crystal & symmetry & system & method & remark & result \\
\hline
Heusler Ni2SnTi & - & r2SCAN-relaxed structure & r²SCAN + Boltzmann transport with a constant mean free path & this method missed its lab check; the lattice has imaginary phonons at 295 K in one or more functionals & apparent Hall density at T = 295 K based on the magnitude of the average RH 2.09 ×10²² cm⁻³; μH(295 K) per nm of mean free path 2.32 cm²/(V s) \\
B4VY & Pbam, No. 55 & r²SCAN geometry, c < a < b setting & PBEsol + Boltzmann transport with a constant mean free path & the same calculation in r2SCAN missed its lab check; so anisotropic that a polycrystal's value can lie far from the mean & apparent Hall density at T = 295 K based on the magnitude of the average RH 1.02 ×10²² cm⁻³; μH(295 K) per nm of mean free path 1.48 cm²/(V s) \\
CrB-type AlHf & - & r2SCAN cell and atomic positions, with b > c > a & r²SCAN + Boltzmann transport with a constant mean free path & this method missed its lab check; so anisotropic that a polycrystal's value can lie far from the mean & apparent Hall density at T = 295 K based on the magnitude of the average RH 1.20 ×10²² cm⁻³; μH(295 K) per nm of mean free path 4.11 cm²/(V s) \\
Cu2Sb & P4/nmm, No. 129 & r2SCAN-relaxed structure & PBEsol + Boltzmann transport with a constant mean free path & the same calculation in r2SCAN missed its lab check & apparent Hall density at T = 295 K based on the magnitude of the average RH 7.03 ×10²² cm⁻³; μH(295 K) per nm of mean free path 0.786 cm²/(V s) \\
BaMg2 & P63/mmc, No. 194 & r2SCAN-relaxed structure & r²SCAN + Boltzmann transport with a constant mean free path & this method missed its lab check; so anisotropic that a polycrystal's value can lie far from the mean & apparent Hall density at T = 295 K based on the magnitude of the average RH 0.945 ×10²² cm⁻³; μH(295 K) per nm of mean free path 2.83 cm²/(V s) \\
B2 ReTi & - & r2SCAN-relaxed structure & r²SCAN + spin-orbit coupling + Boltzmann transport with a constant mean free path & the same calculation in r2SCAN missed its lab check & apparent Hall density at T = 295 K based on the magnitude of the average RH 3.65 ×10²² cm⁻³; μH(295 K) per nm of mean free path 2.57 cm²/(V s) \\
Au3KSn3 & Pmmn, No. 59 & relaxed using the r2SCAN functional, a the shortest axis and c the longest & r²SCAN + Boltzmann transport with a constant mean free path & this method missed its lab check; the bands' parts of the mean Hall coefficient nearly cancel, so unequal scattering could change even its sign & apparent Hall density at T = 295 K based on the magnitude of the average RH 7.11 ×10²² cm⁻³; μH(295 K) per nm of mean free path 0.428 cm²/(V s) \\
Lu5Sn3 & P63/mcm, No. 193 & r2SCAN-relaxed structure & HSE06 + Boltzmann transport with a constant mean free path & the same calculation in r2SCAN missed its lab check; may not be converged & apparent Hall density at T = 295 K based on the magnitude of the average RH 0.761 ×10²² cm⁻³; μH(295 K) per nm of mean free path 2.10 cm²/(V s) \\
GaLu6Ni2 & Immm, No. 71 & relaxed using the r2SCAN functional, a the shortest axis and c the longest & r²SCAN + spin-orbit coupling + Boltzmann transport with a constant mean free path & the same calculation in r2SCAN missed its lab check & apparent Hall density at T = 295 K based on the magnitude of the average RH 1.69 ×10²² cm⁻³; μH(295 K) per nm of mean free path 1.02 cm²/(V s) \\
IrGe & Pnma & r2SCAN structure, axes b < a < c & PBEsol + Boltzmann transport with a constant mean free path & the same calculation in r2SCAN missed its lab check; so anisotropic that a polycrystal's value can lie far from the mean & apparent Hall density at T = 295 K based on the magnitude of the average RH 4.32 ×10²² cm⁻³; μH(295 K) per nm of mean free path 1.30 cm²/(V s) \\
YPdSn & Pnma & r2SCAN structure, axes b < a < c & LAK + Boltzmann transport with a constant mean free path & the same calculation in r2SCAN missed its lab check & apparent Hall density at T = 295 K based on the magnitude of the average RH 2.20 ×10²² cm⁻³; μH(295 K) per nm of mean free path 1.51 cm²/(V s) \\
CaIn & I4/mmm, No. 139 & r2SCAN-relaxed structure & HSE06 + Boltzmann transport with a constant mean free path & the same calculation in r2SCAN missed its lab check; so anisotropic that a polycrystal's value can lie far from the mean & apparent Hall density at T = 295 K based on the magnitude of the average RH 1.71 ×10²² cm⁻³; μH(295 K) per nm of mean free path 1.79 cm²/(V s) \\
Al3Pt5 & Pbam, No. 55 & r²SCAN geometry, c < a < b setting & HSE06 + Boltzmann transport with a constant mean free path & the same calculation in r2SCAN missed its lab check & apparent Hall density at T = 295 K based on the magnitude of the average RH 1.09 ×10²² cm⁻³; μH(295 K) per nm of mean free path 2.93 cm²/(V s) \\
CaNi2Si & P63/mmc, No. 194 & r2SCAN-relaxed structure & r²SCAN + Boltzmann transport with a constant mean free path & this method missed its lab check; the bands' parts of the mean Hall coefficient nearly cancel, so unequal scattering could change even its sign; so anisotropic that a polycrystal's value can lie far from the mean & apparent Hall density at T = 295 K based on the magnitude of the average RH 8.48 ×10²² cm⁻³; μH(295 K) per nm of mean free path 0.738 cm²/(V s) \\
NiZnSb & F-43m & r2SCAN structure & PBEsol + Boltzmann transport with a constant mean free path & the same calculation in r2SCAN missed its lab check & apparent Hall density at T = 295 K based on the magnitude of the average RH 3.42 ×10²² cm⁻³; μH(295 K) per nm of mean free path 1.84 cm²/(V s) \\
ThSi2-type BaGe2 & - & r2SCAN-relaxed structure & HSE06 + Boltzmann transport with a constant mean free path & the same calculation in r2SCAN missed its lab check & apparent Hall density at T = 295 K based on the magnitude of the average RH 1.48 ×10²² cm⁻³; μH(295 K) per nm of mean free path 1.27 cm²/(V s) \\
Ge6MgNi6 & P6/mmm, No. 191 & r2SCAN-relaxed structure & r²SCAN + spin-orbit coupling + Boltzmann transport with a constant mean free path & the same calculation in r2SCAN missed its lab check; so anisotropic that a polycrystal's value can lie far from the mean & apparent Hall density at T = 295 K based on the magnitude of the average RH 2.34 ×10²² cm⁻³; μH(295 K) per nm of mean free path 2.02 cm²/(V s) \\
RhHg2 & P4/mmm & r2SCAN structure & LAK + Boltzmann transport with a constant mean free path & the same calculation in r2SCAN missed its lab check & apparent Hall density at T = 295 K based on the magnitude of the average RH 3.83 ×10²² cm⁻³; μH(295 K) per nm of mean free path 1.02 cm²/(V s) \\
AgBiCa & P63/mmc, No. 194 & r2SCAN-relaxed structure & HSE06 + Boltzmann transport with a constant mean free path & the same calculation in r2SCAN missed its lab check; without dispersion, so weakly bound layers or chains may lie too far apart; its Fermi surface is small, so slight doping could change this greatly; the mean Hall coefficient's sign depends on the scattering that is assumed; so anisotropic that a polycrystal's value can lie far from the mean & apparent Hall density at T = 295 K based on the magnitude of the average RH 0.00655 ×10²² cm⁻³; μH(295 K) per nm of mean free path 5.38 cm²/(V s) \\
GaNTi2 MAX phase & - & r2SCAN-relaxed structure & LAK + Boltzmann transport with a constant mean free path & the same calculation in r2SCAN missed its lab check & apparent Hall density at T = 295 K based on the magnitude of the average RH 2.54 ×10²² cm⁻³; μH(295 K) per nm of mean free path 1.68 cm²/(V s) \\
Lu2PbPd2 & P4/mbm, No. 127 & r2SCAN-relaxed structure & PBEsol + Boltzmann transport with a constant mean free path & the same calculation in r2SCAN missed its lab check & apparent Hall density at T = 295 K based on the magnitude of the average RH 16.7 ×10²² cm⁻³; μH(295 K) per nm of mean free path 0.263 cm²/(V s) \\
AuTe2Cl & Cmcm & r2SCAN structure, axes a < c < b & PBEsol + Boltzmann transport with a constant mean free path & the same calculation in r2SCAN missed its lab check; without dispersion, so weakly bound layers or chains may lie too far apart; its Fermi surface is small, so slight doping could change this greatly; so anisotropic that a polycrystal's value can lie far from the mean; numerically unsure, as it hardly conducts in one direction & apparent Hall density at T = 295 K based on the magnitude of the average RH 0.0420 ×10²² cm⁻³ \\
Hg & Im-3m & r2SCAN structure & HSE06 + Boltzmann transport with a constant mean free path & the same calculation in r2SCAN missed its lab check; the lattice has imaginary phonons at 295 K in one or more functionals & apparent Hall density at T = 295 K based on the magnitude of the average RH 1.02 ×10²² cm⁻³; μH(295 K) per nm of mean free path 3.05 cm²/(V s) \\
NiPPd & P-62m, No. 189 & r2SCAN-relaxed structure & r²SCAN + spin-orbit coupling + Boltzmann transport with a constant mean free path & the same calculation in r2SCAN missed its lab check & apparent Hall density at T = 295 K based on the magnitude of the average RH 5.36 ×10²² cm⁻³; μH(295 K) per nm of mean free path 0.913 cm²/(V s) \\